Simulation summary

Within r²SCAN, triclinic TiTa$_{2}$O$_{6}$ (P$\bar{1}$) is found to have a net magnetic moment μ of 0.05 μB/atom. Ba6TeS4 (Cmcm) was studied in r²SCAN+rVV10, where its net magnetic moment μ equals 0.00 μB/atom.